Relaxed structures from a DFT study of a Si vacancy near the interface of SiO2 on Si0.75Ge0.25(001) strained to Si

They can include metastable forms and reference structures, such as a clean host or a free molecule. Learned potentials proposed many of the starting structures, and made any amorphous part.

A periodic cell (Ge20H6O69Si112, charge -2), relaxed in r2SCAN:
207
Lattice="10.8886 0 0 0 10.8886 0 0.5327 0.1803 30.2467" pbc="T T T"
O 2.842 8.221 0.138
O 8.342 2.736 0.253
Si 1.684 7.134 0.614
Si 3.965 9.343 0.624
Si 1.32 1.306 0.702
Si 4.45 4.14 0.652
Si 7.272 1.59 0.785
Si 7.497 7.408 0.767
Si 9.191 9.138 0.758
Si 9.457 3.797 0.862
Si 2.841 5.431 1.845
Si 5.611 8.225 1.939
Si 2.854 0.06 1.971
Si 8.349 5.551 1.987
Si 0.134 8.233 1.99
Si 5.714 2.796 2.078
Si 8.319 10.873 2.107
Si 0.06 2.602 2.181
Si 4.242 1.421 3.333
Si 1.527 4.076 3.313
Si 4.233 6.794 3.263
Si 7.029 4.177 3.421
Si 9.734 6.829 3.391
Si 1.507 9.579 3.363
Si 6.88 9.567 3.415
Si 9.634 1.291 3.544
Si 2.901 2.774 4.717
Si 2.902 8.187 4.667
Si 8.327 8.207 4.723
Ge 5.536 0.039 4.798
Si 8.335 2.775 4.8
Ge 0.173 5.42 4.764
Ge 5.557 5.469 4.762
Ge 0.153 10.835 4.862
Ge 1.566 6.843 6.142
Ge 1.55 1.414 6.165
Ge 6.953 1.426 6.193
Si 4.214 4.089 6.17
Si 9.692 4.076 6.192
Ge 6.978 6.86 6.158
Si 4.186 9.514 6.153
Si 9.641 9.487 6.214
Si 8.335 5.445 7.536
Si 5.581 8.215 7.541
Si 2.868 10.882 7.544
Si 0.154 2.744 7.57
Si 5.565 2.767 7.572
Si 2.895 5.455 7.558
Si 0.142 8.152 7.556
Si 8.322 10.908 7.561
Si 4.199 1.385 8.896
Si 9.672 1.389 8.933
Si 1.526 4.087 8.916
Si 6.98 4.097 8.909
Si 4.241 6.843 8.911
Si 9.676 6.791 8.919
Si 1.508 9.518 8.903
Si 6.951 9.559 8.911
Si 8.331 8.193 10.243
Si 2.871 2.734 10.289
Si 8.336 2.77 10.309
Ge 11.029 5.404 10.327
Ge 5.612 5.458 10.297
Si 2.895 8.204 10.283
Ge 5.544 10.915 10.292
Ge 11.008 10.854 10.308
Ge 1.544 1.337 11.713
Ge 6.946 1.414 11.7
Si 4.231 4.077 11.663
Ge 1.536 6.84 11.699
Ge 6.996 6.875 11.709
Si 9.638 9.473 11.699
Si 4.203 9.552 11.71
Si 9.673 4.06 11.775
Si 2.945 5.452 13.045
Si 8.21 10.789 13.02
Si 11.008 2.62 13.115
Si 5.567 2.803 13.102
Si 8.394 5.545 13.119
Si 11.063 8.209 13.093
Si 5.614 8.271 13.069
Si 2.833 10.816 13.154
Si 1.587 4.018 14.314
Si 4.253 1.344 14.433
Si 9.501 1.253 14.381
Si 6.921 4.281 14.401
Si 4.231 6.941 14.393
Si 7.072 9.385 14.55
Si 1.264 9.673 14.531
Si 9.751 6.886 14.552
Si 8.212 2.785 15.581
Ge 11.128 5.328 15.746
Si 2.711 8.196 15.697
Si 2.986 2.796 15.765
Ge 5.759 5.804 15.845
Ge 5.607 10.847 15.834
Si 8.936 8.381 16.241
Si 9.723 10.651 16.234
Si 10.01 3.537 16.844
O 2.09 2.02 16.929
Si 7.227 1.254 17.038
Si 4.197 4.455 16.967
O 11.037 0.226 17.125
Si 1.837 6.467 17.08
Si 3.989 9.569 17.08
O 8.495 0.261 17.312
Si 0.566 1.765 17.435
Ge 7.092 7.257 17.468
O 3.033 5.451 17.55
O 9.942 8.204 17.666
H 3.108 10.507 17.835
H 9.59 3.939 18.199
O 4.95 3.814 18.265
O 6.78 1.926 18.474
O 1.171 6.892 18.512
Si 5.41 8.547 18.592
Si 10.57 7.383 18.893
O 0.513 1.867 19.057
Si 6.243 3.322 19.081
O 7.435 4.415 19.159
O 9.602 6.117 19.252
Si 7.979 5.944 19.358
O 5.957 9.845 19.491
O 4.798 7.514 19.75
O 10.792 8.252 20.25
Si 10.857 1.375 20.468
O 5.711 3.084 20.583
O 9.234 1.234 20.684
O 0.571 10.788 20.809
O 4.552 0.755 21.033
O 7.734 6.292 20.96
Si 5.587 10.405 20.96
O 3.129 2.899 21.308
Si 4.567 7.645 21.344
Si 10.781 9.416 21.338
Si 4.618 2.313 21.469
O 0.471 2.509 21.487
O 6.942 10.971 21.637
O 3.045 7.19 21.688
O 9.228 9.711 21.727
Si 8.523 0.276 21.79
O 1.529 4.908 21.832
O 4.889 9.181 21.783
Si 1.742 3.294 22.056
O 5.528 6.688 22.225
Si 7.022 6.104 22.387
Si 2.351 6.059 22.607
O 0.675 9.014 22.697
O 6.972 4.543 22.851
O 5.161 2.528 22.994
O 8.785 0.911 23.257
O 3.519 5.248 23.388
O 1.745 2.828 23.6
O 7.745 6.948 23.584
O 1.426 6.754 23.737
Si 6.197 3.48 23.797
Si 0.663 8.143 24.045
H 2.242 3.326 24.254
O 10.05 7.809 24.494
O 7.223 2.538 24.616
Si 8.14 1.212 24.694
O 5.381 4.33 24.916
Si 3.997 5.146 24.912
Si 8.615 7.239 24.91
O 7.248 10.815 25.168
O 1.391 8.922 25.255
O 4.174 6.618 25.526
O 2.818 4.3 25.646
O 9.37 1.506 25.708
O 8.792 5.842 25.729
O 7.952 8.358 25.896
O 5.447 8.91 26.012
H 2.901 10.723 26.148
Si 6.923 9.583 26.172
O 0.777 2.777 26.448
Si 4.539 7.72 26.65
Si 2.133 9.543 26.551
Si 10.164 2.291 26.869
Si 2.067 3.63 26.909
O 9.334 3.647 27.227
Si 8.979 5.235 27.217
O 3.162 8.414 27.156
O 3.138 2.652 27.619
O 5.292 4.211 27.661
O 1.031 9.988 27.659
O 6.989 10.22 27.67
O 5.344 6.901 27.811
O 1.668 4.844 27.884
O 10.193 6.058 27.939
O 5.415 1.488 27.958
O 7.59 5.455 28.009
O 10.332 1.227 28.087
Si 4.607 2.857 28.262
Si 6.015 5.513 28.337
Si 6.187 0.27 28.724
Si 0.584 5.582 28.824
Si 11.049 10.81 28.752
O 9.971 9.8 29.427
O 1.362 6.802 29.538
O 5.119 10.228 29.516
H 7.759 7.352 29.575
O 7.235 0.973 29.72
O 4.494 3.136 29.851
O 10.922 4.495 29.871
O 5.803 5.402 29.945
O 1.087 0.399 29.98
H 2.4 2.503 30.047

A periodic cell (Ge20H6O69Si112, charge -2), relaxed in r2SCAN:
207
Lattice="10.8886 0 0 0 10.8886 0 0.5327 0.1803 30.2467" pbc="T T T"
O 2.864 8.219 0.157
O 8.36 2.738 0.251
Si 4.433 4.145 0.646
Si 1.713 7.126 0.628
Si 1.324 1.277 0.707
Si 3.977 9.341 0.663
Si 7.285 1.592 0.774
Si 7.498 7.401 0.788
Si 9.195 9.119 0.776
Si 9.474 3.79 0.883
Si 2.857 5.439 1.874
Si 2.862 0.059 1.996
Si 8.361 5.546 1.996
Si 0.147 8.221 1.992
Si 5.622 8.226 1.968
Si 5.716 2.797 2.06
Si 8.331 10.877 2.106
Si 0.079 2.594 2.191
Si 4.254 1.431 3.343
Si 1.536 4.079 3.326
Si 4.245 6.802 3.291
Si 7.031 4.176 3.42
Si 9.747 6.83 3.394
Si 1.511 9.575 3.377
Si 6.896 9.579 3.427
Si 9.644 1.295 3.553
Si 2.915 2.788 4.727
Si 2.917 8.2 4.69
Si 8.351 8.219 4.723
Ge 5.553 0.054 4.811
Si 8.344 2.786 4.807
Ge 0.179 5.429 4.777
Ge 5.576 5.478 4.778
Ge 0.162 10.842 4.875
Ge 1.57 1.421 6.173
Ge 6.961 1.449 6.212
Si 4.221 4.109 6.181
Si 9.697 4.093 6.208
Ge 1.566 6.864 6.153
Ge 7.007 6.878 6.162
Si 4.208 9.53 6.175
Si 9.633 9.515 6.227
Si 0.159 2.74 7.571
Si 5.576 2.799 7.587
Si 2.904 5.481 7.562
Si 8.344 5.469 7.557
Si 0.143 8.19 7.553
Si 5.628 8.239 7.552
Si 2.909 10.915 7.566
Si 8.322 10.931 7.592
Si 4.258 1.401 8.935
Si 1.541 4.085 8.899
Si 6.99 4.115 8.935
Si 4.277 6.871 8.89
Si 9.672 6.852 8.918
Si 1.509 9.567 8.89
Si 9.655 1.429 8.962
Si 6.955 9.595 8.971
Si 2.936 8.265 10.214
Si 2.91 2.76 10.288
Ge 11.018 5.42 10.251
Ge 5.611 5.485 10.312
Si 8.362 8.249 10.3
Ge 11.009 10.894 10.316
Ge 5.633 0.117 10.405
Si 8.284 2.761 10.364
Ge 1.657 6.771 11.52
Ge 1.521 1.42 11.702
Si 4.284 4.054 11.695
Si 9.614 4.171 11.712
Ge 6.979 6.92 11.723
Si 4.146 9.642 11.702
Si 9.774 9.457 11.759
Ge 7.168 1.302 11.951
Si 11.014 2.822 13.006
Si 2.963 5.456 12.989
Si 0.299 8.003 12.952
Si 5.526 8.321 13.008
Si 5.622 2.764 13.131
Si 8.363 5.597 13.157
Si 2.788 10.928 13.192
Si 8.734 10.567 13.572
Si 1.521 4.168 14.303
Si 4.238 6.904 14.336
Si 4.183 1.453 14.523
Si 9.765 1.561 14.536
Si 6.887 4.271 14.457
Si 1.465 9.389 14.465
Si 6.845 9.494 14.54
Si 9.684 7.067 14.574
Si 10.13 9.386 15.213
Si 8.273 2.891 15.716
Ge 11.051 5.503 15.723
O 10.785 1.123 15.815
Si 2.889 2.958 15.798
Ge 5.742 5.877 15.844
Si 2.922 8.149 15.826
Ge 5.539 10.964 15.949
Ge 7.651 7.686 16.013
O 1.986 2.184 16.98
Si 9.929 3.876 17.037
Si 4.041 4.645 17.05
Si 7.236 1.319 17.109
Si 0.371 1.98 17.139
Si 1.701 6.605 17.112
Si 8.918 9.541 17.19
Si 4.442 9.262 17.258
O 8.225 10.978 17.605
O 2.836 5.564 17.716
O 4.769 3.881 18.299
H 3.616 9.925 18.325
O 6.849 2.245 18.427
H 9.553 4.297 18.403
O 0.81 7.202 18.36
O 10.977 1.136 18.524
O 9.775 9.108 18.53
Si 5.901 8.15 18.887
Si 6.174 3.594 19.027
O 7.117 4.924 18.994
O 9.168 6.646 19.107
Si 10.383 7.727 19.125
Si 7.593 6.419 19.492
O 6.264 9.6 19.653
O 4.803 7.416 19.913
Si 10.848 1.175 20.13
O 5.801 3.259 20.563
O 10.894 8.071 20.634
O 9.3 1.176 20.686
O 0.699 2.519 20.653
O 4.792 0.791 20.808
O 0.635 10.712 20.764
Si 5.72 10.359 20.978
O 7.638 6.372 21.142
O 3.247 2.864 21.19
Si 4.751 2.325 21.352
O 1.584 4.898 21.524
Si 4.513 7.686 21.476
Si 10.891 9.419 21.519
Si 1.742 3.262 21.632
O 2.974 7.263 21.748
O 7.026 10.92 21.745
O 4.845 9.251 21.807
Si 8.605 0.292 21.866
O 9.346 9.745 21.896
O 5.432 6.765 22.445
Si 2.251 6.019 22.487
Si 6.921 6.15 22.564
O 5.231 2.449 22.904
O 0.803 9.15 22.9
O 6.901 4.574 22.964
O 1.387 2.746 23.128
O 8.807 1.03 23.292
O 3.38 5.204 23.316
O 1.208 6.633 23.562
Si 6.131 3.434 23.823
O 7.651 6.967 23.755
H 1.788 3.175 23.889
Si 0.647 8.062 24.083
O 9.996 7.845 24.461
Si 8.103 1.212 24.727
O 7.146 2.516 24.684
Si 3.847 5.095 24.847
O 5.192 4.216 24.885
Si 8.619 7.249 25.009
O 7.253 10.762 25.131
O 1.411 8.589 25.395
O 2.635 4.269 25.536
O 4.08 6.553 25.503
O 9.294 1.483 25.787
O 8.857 5.842 25.79
O 5.478 8.819 25.924
O 8.005 8.364 26.022
H 2.813 10.596 26.019
Si 6.914 9.557 26.172
O 0.752 2.69 26.416
Si 4.556 7.653 26.6
Si 2.136 9.421 26.579
Si 10.151 2.249 26.913
Si 2.017 3.592 26.859
O 3.25 8.398 27.209
O 9.382 3.635 27.285
Si 9.018 5.221 27.277
O 3.146 2.663 27.542
O 5.331 4.178 27.644
O 5.395 6.847 27.736
O 1.06 9.934 27.682
O 6.919 10.224 27.65
O 1.63 4.792 27.856
O 5.377 1.479 27.983
O 7.619 5.417 28.049
O 10.207 6.062 28.009
O 10.358 1.181 28.117
Si 4.586 2.862 28.249
Si 6.037 5.479 28.329
Si 6.171 0.275 28.739
Si 0.616 5.559 28.849
Si 11.069 10.755 28.776
O 9.978 9.751 29.432
O 1.439 6.766 29.531
H 7.747 7.356 29.596
O 5.133 10.236 29.562
O 7.255 0.984 29.694
O 4.428 3.175 29.829
O 10.969 4.484 29.911
O 5.784 5.404 29.931
O 1.094 0.335 30.016
H 2.376 2.445 30.005

A periodic cell (Ge20H6O69Si112, charge +1, net moment 1 μB), relaxed in HSE06:
207
Lattice="10.8886 0 0 0 10.8886 0 0.5327 0.1803 30.2467" pbc="T T T"
O 2.828 8.2 0.17
O 8.33 2.72 0.273
Si 4.423 4.124 0.648
Si 1.669 7.108 0.601
Si 3.946 9.324 0.631
Si 1.289 1.282 0.716
Si 9.158 9.113 0.747
Si 7.258 1.575 0.775
Si 9.446 3.787 0.849
Si 7.469 7.383 0.769
Si 2.827 5.424 1.845
Si 5.591 8.205 1.936
Si 2.825 0.033 1.972
Si 8.324 5.527 1.975
Si 0.104 8.206 1.964
Si 5.689 2.771 2.062
Si 8.302 10.853 2.093
Si 0.057 2.611 2.178
Si 4.216 1.402 3.312
Si 1.513 4.074 3.303
Si 4.213 6.78 3.251
Si 1.474 9.549 3.341
Si 7.006 4.151 3.397
Si 9.708 6.808 3.364
Si 6.86 9.551 3.392
Si 9.621 1.277 3.512
Si 2.875 8.168 4.64
Si 2.881 2.759 4.688
Ge 0.145 5.405 4.739
Ge 5.535 5.446 4.733
Si 8.303 8.186 4.684
Si 8.315 2.751 4.767
Ge 0.123 10.812 4.833
Ge 5.508 10.906 4.767
Ge 1.526 1.394 6.122
Si 4.189 4.071 6.135
Ge 1.537 6.825 6.107
Ge 6.953 6.841 6.119
Si 4.157 9.497 6.116
Ge 6.927 1.401 6.153
Si 9.668 4.053 6.154
Si 9.604 9.464 6.174
Si 5.539 2.745 7.523
Si 11.017 2.716 7.525
Si 2.864 5.433 7.514
Si 8.307 5.421 7.485
Si 10.999 8.136 7.504
Si 5.547 8.191 7.494
Si 2.845 10.868 7.499
Si 8.278 10.868 7.519
Si 4.176 1.37 8.846
Si 6.945 4.078 8.849
Si 1.472 9.508 8.838
Si 9.637 1.351 8.861
Si 1.511 4.052 8.865
Si 4.208 6.82 8.857
Si 9.65 6.769 8.853
Si 6.902 9.525 8.876
Si 2.868 2.72 10.245
Si 8.294 2.727 10.215
Ge 5.564 5.426 10.239
Si 8.285 8.136 10.178
Si 2.857 8.198 10.204
Ge 10.982 10.841 10.244
Ge 10.997 5.377 10.253
Ge 5.502 10.896 10.257
Ge 1.511 1.339 11.641
Ge 6.889 1.425 11.643
Si 4.216 4.055 11.642
Ge 1.553 6.771 11.602
Si 9.586 9.446 11.586
Si 9.648 4 11.654
Ge 6.96 6.814 11.651
Si 4.125 9.548 11.657
Si 10.981 8.119 12.935
Si 8.233 10.819 12.917
Si 11 2.653 13.032
Si 2.935 5.435 13.028
Si 8.277 5.354 13.031
Si 5.533 8.208 12.961
Si 5.546 2.79 13.107
Si 2.793 10.86 13.118
Si 9.85 6.557 14.219
Si 9.58 1.219 14.269
Si 1.539 4.043 14.292
Si 6.788 9.625 14.293
Si 4.175 1.401 14.429
Si 4.28 6.871 14.371
Si 1.352 9.42 14.376
Si 6.94 4.13 14.517
Si 10.529 10.429 15.635
Si 8.299 2.574 15.662
Si 2.786 8.119 15.68
Si 3 2.938 15.813
Ge 11.07 5.334 15.829
Ge 5.869 5.861 15.885
Ge 5.504 10.902 15.887
O 0.427 0.331 16.832
Si 10.019 3.497 16.906
Si 4.218 4.594 17.032
O 2.186 2.233 17.062
Si 1.805 6.54 17.101
Si 8.886 9.303 17.139
Si 3.922 9.561 17.092
Si 7.234 1.101 17.155
Si 0.663 1.807 17.443
Ge 7.145 7.452 17.519
O 2.991 5.532 17.604
O 8.191 10.732 17.609
H 2.982 10.499 17.759
H 9.591 3.934 18.246
O 4.969 3.861 18.263
O 6.826 2.006 18.445
O 1.081 7.178 18.397
O 9.868 8.804 18.354
Si 5.352 8.601 18.643
O 0.445 1.625 19.008
Si 6.285 3.4 19.077
O 7.445 4.541 19.053
O 9.628 6.293 19.209
Si 10.605 7.594 19.155
Si 8.015 6.043 19.379
O 5.852 9.933 19.465
O 4.786 7.546 19.765
Si 10.908 1.322 20.517
O 5.792 3.144 20.572
O 11.029 8.141 20.605
O 9.297 1.196 20.747
O 0.658 10.775 20.933
O 7.766 6.317 20.963
Si 5.59 10.45 20.986
O 4.614 0.835 21.056
O 0.57 2.576 21.331
O 3.21 2.998 21.257
Si 4.574 7.681 21.379
Si 4.679 2.395 21.477
Si 10.896 9.435 21.568
O 7.005 10.902 21.586
O 3.063 7.227 21.711
Si 8.566 0.238 21.845
O 1.568 4.955 21.817
O 4.883 9.224 21.777
O 9.31 9.691 21.796
Si 1.805 3.345 22.003
O 5.575 6.738 22.208
Si 7.059 6.144 22.418
Si 2.367 6.095 22.636
O 7.004 4.59 22.873
O 5.211 2.598 22.988
O 0.742 9.164 22.964
O 8.754 0.896 23.295
O 3.539 5.295 23.408
O 1.779 2.809 23.514
O 7.788 6.992 23.586
O 1.427 6.776 23.743
Si 6.23 3.531 23.832
H 2.221 3.284 24.222
Si 0.695 8.136 24.202
O 7.24 2.567 24.632
O 10.073 7.774 24.563
Si 8.113 1.213 24.734
O 5.393 4.373 24.931
Si 3.984 5.147 24.942
Si 8.62 7.249 24.953
O 7.194 10.835 25.189
O 1.41 8.794 25.468
O 2.808 4.247 25.611
O 4.109 6.598 25.609
O 9.348 1.472 25.74
O 8.734 5.844 25.762
O 7.963 8.394 25.899
O 5.451 8.864 26.002
Si 6.899 9.583 26.179
H 2.91 10.691 26.198
O 0.775 2.731 26.42
Si 4.559 7.698 26.702
Si 2.181 9.516 26.686
Si 10.169 2.265 26.874
Si 2.052 3.597 26.884
O 9.358 3.633 27.219
Si 8.974 5.21 27.231
O 3.24 8.426 27.294
O 3.124 2.641 27.615
O 5.29 4.188 27.684
O 6.946 10.206 27.68
O 5.402 6.874 27.825
O 1.099 9.991 27.794
O 1.639 4.809 27.852
O 10.185 6.044 27.941
O 5.387 1.478 27.992
O 10.347 1.212 28.099
O 7.606 5.388 28.066
Si 4.581 2.847 28.273
Si 6.03 5.477 28.358
Si 6.163 0.259 28.735
Si 0.579 5.556 28.804
Si 11.021 10.797 28.801
O 9.922 9.769 29.421
O 1.376 6.758 29.53
H 7.728 7.321 29.583
O 5.109 10.225 29.552
O 7.222 0.955 29.726
O 4.431 3.139 29.861
O 10.918 4.49 29.876
H 2.383 2.406 29.997
O 5.792 5.378 29.966
O 0.947 0.375 30.113

A periodic cell (Ge20H6O69Si112), relaxed in HSE06:
207
Lattice="10.8886 0 0 0 10.8886 0 0.5327 0.1803 30.2467" pbc="T T T"
O 2.862 8.208 0.183
O 8.357 2.739 0.285
Si 4.443 4.16 0.635
Si 1.701 7.117 0.619
Si 1.309 1.289 0.715
Si 3.974 9.333 0.666
Si 7.281 1.59 0.778
Si 7.501 7.401 0.805
Si 9.192 9.133 0.779
Si 9.467 3.799 0.889
Si 2.865 5.447 1.873
Si 2.847 0.052 1.992
Si 8.359 5.549 2.018
Si 0.145 8.224 1.986
Si 5.627 8.227 1.978
Si 5.716 2.804 2.056
Si 8.334 10.882 2.115
Si 0.086 2.614 2.2
Si 4.252 1.433 3.325
Si 1.552 4.087 3.327
Si 4.25 6.802 3.293
Si 7.031 4.17 3.426
Si 9.754 6.835 3.398
Si 1.51 9.568 3.375
Si 6.906 9.58 3.428
Si 9.655 1.301 3.554
Si 2.932 2.79 4.721
Si 2.922 8.202 4.684
Si 8.365 8.229 4.723
Ge 5.557 0.061 4.794
Si 8.355 2.788 4.806
Ge 0.2 5.436 4.77
Ge 5.581 5.476 4.779
Ge 0.173 10.843 4.874
Ge 7.019 6.882 6.149
Ge 1.595 1.417 6.165
Ge 6.974 1.439 6.2
Si 4.237 4.102 6.185
Si 9.72 4.094 6.191
Ge 1.587 6.858 6.154
Si 4.218 9.537 6.155
Si 9.658 9.508 6.234
Si 0.187 2.746 7.549
Si 8.38 5.485 7.531
Si 5.625 8.24 7.527
Si 5.603 2.792 7.581
Si 2.919 5.473 7.567
Si 0.185 8.191 7.563
Si 2.939 10.918 7.562
Si 8.328 10.918 7.584
Si 4.273 1.416 8.941
Si 9.701 1.407 8.916
Si 1.559 4.075 8.9
Si 7.021 4.138 8.889
Si 9.709 6.847 8.917
Si 4.298 6.868 8.885
Si 1.573 9.555 8.899
Si 6.945 9.58 8.953
Si 2.926 2.767 10.301
Si 8.382 2.819 10.268
Ge 11.062 5.423 10.271
Ge 5.638 5.475 10.285
Si 8.342 8.222 10.261
Si 3.002 8.261 10.254
Ge 11.064 10.892 10.283
Ge 5.603 0.078 10.406
Ge 1.703 6.781 11.554
Ge 1.563 1.394 11.707
Si 4.296 4.093 11.688
Si 9.686 4.125 11.729
Ge 7.006 6.873 11.714
Si 9.699 9.51 11.662
Ge 7.079 1.509 11.764
Si 4.197 9.604 11.811
Si 11.094 8.021 12.831
Si 8.511 0.102 13.085
Si 11.102 2.804 13.051
Si 3.049 5.506 13.058
Si 8.324 5.461 13.128
Si 5.695 8.313 13.094
Si 5.593 2.804 13.155
Si 2.723 10.867 13.25
Si 1.663 4.119 14.339
Si 9.816 6.788 14.358
Si 4.281 7.014 14.429
Si 1.083 9.398 14.432
Si 7.194 9.619 14.408
Si 4.234 1.372 14.492
Si 9.806 1.509 14.522
Si 6.916 4.215 14.557
Si 9.406 8.909 15.24
Si 2.667 8.194 15.742
O 10.76 0.927 15.788
Si 8.273 2.732 15.793
Si 2.98 2.854 15.841
Ge 11.134 5.385 15.756
Ge 5.631 10.854 15.848
Ge 5.748 5.855 15.958
O 1.998 2.039 16.91
Si 9.988 3.728 16.999
Si 0.39 1.817 17.091
Si 4.131 4.535 17.12
Si 3.945 9.615 17.06
Si 7.244 1.086 17.188
Si 1.759 6.54 17.154
Si 8.659 9.143 17.401
O 2.929 5.515 17.686
Ge 6.971 7.341 17.694
H 3.099 10.657 17.705
O 8.167 10.694 17.677
O 4.936 3.866 18.365
H 9.723 4.127 18.388
O 0.98 7.158 18.442
O 10.995 1.059 18.511
O 6.778 1.96 18.487
O 9.744 8.79 18.572
Si 5.212 8.561 18.692
Si 6.253 3.345 19.139
O 7.434 4.461 19.179
O 9.545 6.262 19.334
Si 10.535 7.547 19.259
Si 7.934 5.989 19.479
O 5.777 9.87 19.518
O 4.573 7.56 19.823
Si 10.859 1.17 20.127
O 9.305 1.172 20.65
O 0.692 2.542 20.593
O 5.78 3.043 20.636
O 11.008 8.073 20.709
O 0.654 10.728 20.784
Si 5.573 10.39 21.036
O 4.566 0.752 21.142
O 7.682 6.294 21.06
O 3.197 2.959 21.237
Si 4.468 7.658 21.439
Si 4.638 2.322 21.512
Si 1.667 3.296 21.642
O 1.504 4.929 21.576
Si 10.914 9.446 21.561
O 7.013 10.876 21.556
Si 8.57 0.279 21.803
O 2.947 7.256 21.785
O 9.348 9.752 21.848
O 4.906 9.164 21.871
O 5.431 6.633 22.225
Si 2.205 6.034 22.539
Si 6.93 6.094 22.477
O 6.92 4.532 22.911
O 5.117 2.535 23.04
O 0.78 9.209 22.966
O 1.265 2.724 23.1
O 8.681 1.018 23.231
O 3.333 5.217 23.357
O 1.174 6.674 23.599
O 7.596 6.95 23.677
H 1.67 3.096 23.886
Si 6.126 3.49 23.867
Si 0.589 8.089 24.119
O 9.921 7.858 24.396
Si 8.068 1.225 24.705
O 7.131 2.545 24.7
O 5.256 4.372 24.904
Si 3.84 5.135 24.876
Si 8.551 7.253 24.947
O 7.209 10.796 25.141
O 4.013 6.608 25.507
O 1.294 8.585 25.47
O 2.688 4.245 25.578
O 9.308 1.495 25.707
O 8.811 5.866 25.754
O 7.93 8.37 25.949
O 5.423 8.857 25.954
H 2.749 10.588 25.986
Si 6.87 9.577 26.163
O 0.749 2.695 26.407
Si 4.509 7.681 26.616
Si 2.083 9.433 26.599
Si 10.133 2.258 26.86
Si 2.015 3.583 26.875
O 9.355 3.643 27.218
Si 8.988 5.228 27.231
O 3.205 8.422 27.23
O 3.118 2.65 27.594
O 5.307 4.165 27.657
O 5.35 6.842 27.728
O 1.05 9.973 27.725
O 6.91 10.226 27.652
O 1.607 4.783 27.861
O 5.362 1.475 28.016
O 7.594 5.426 28.015
O 10.183 6.048 27.982
O 10.305 1.19 28.073
Si 4.569 2.855 28.27
Si 6.015 5.48 28.308
Si 6.168 0.27 28.747
Si 0.588 5.559 28.833
Si 11.025 10.796 28.775
O 9.951 9.78 29.447
O 1.415 6.755 29.539
H 7.759 7.329 29.619
O 5.146 10.225 29.584
O 7.248 0.975 29.714
O 4.426 3.18 29.851
O 10.939 4.506 29.918
O 5.782 5.411 29.918
O 1.012 0.407 30.032
H 2.411 2.45 30.04
